Calculated properties

harmonic transition-state theory on optB88-vdW//rev-vdW-DF2 run on CH2C(CH)NC(CH3)NC(CH2)CH2 dissociation into CH2C(CH2)NC(CH3)NCCH2 and CH on the Ni-terminated (100) surface of δ-Ni2Si (lattice axes b < a < c) (remark: the same calculation in rev-vdW-DF2 missed its lab check on barriers) finished: 200 °C forward rate constant, log10(k/s⁻¹) = -1.2, 300 °C forward rate constant, log10(k/s⁻¹) = 1.4, 400 °C forward rate constant, log10(k/s⁻¹) = 3.2, log10 of the site-normalized backward rate constant in s⁻¹ at unit coverages, 300 °C = 7.4
harmonic transition-state theory on r²SCAN+rVV10//rev-vdW-DF2 run on adsorbed MoBr4 + adsorbed Si → adsorbed MoBr3 + adsorbed SiBr on Si-terminated tetragonal MoSi2(112) (remark: the same calculation in rev-vdW-DF2 missed its lab check on barriers; a lower path, on which other bonds change too, may exist) finished: log10 of the forward reaction rate per site in s⁻¹ at unit coverages and 200 °C = -1.2, log10 of the forward reaction rate per site in s⁻¹ at unit coverages and 300 °C = 1.2, log10 of the forward reaction rate per site in s⁻¹ at unit coverages and 400 °C = 2.8
harmonic transition-state theory on rev-vdW-DF2 run on reaction Ir(cyclo[C(CHCH3)CHCHCHCH])(cod)* → Ir(cod)* + cyclo[C(CHCH3)CHCHCHCH]* on Al/Ir-terminated IrAl(110), cod: 1,5-cyclooctadiene (remark: this method missed its lab check on barriers) finished: 200 °C forward rate constant, log10(k/s⁻¹) = 12.3, 300 °C forward rate constant, log10(k/s⁻¹) = 12.6, 400 °C forward rate constant, log10(k/s⁻¹) = 12.8, log10 of the site-normalized backward rate constant in s⁻¹ at unit coverages, 300 °C = 2.9
harmonic transition-state theory on optB88-vdW//rev-vdW-DF2 run on surface reaction C2H5_ads → C2H4_ads + H_ads on Ti5Si3(0001), Si/Ti termination (remark: the same calculation in rev-vdW-DF2 missed its lab check on barriers; the program warned about an electronic state; the barrier may be too low, as DFT didn't follow the whole path) finished: 200 °C forward rate constant, log10(k/s⁻¹) = 5.0, 300 °C forward rate constant, log10(k/s⁻¹) = 6.3, 400 °C forward rate constant, log10(k/s⁻¹) = 7.3, log10 of the site-normalized backward rate constant in s⁻¹ at unit coverages, 300 °C = -0.6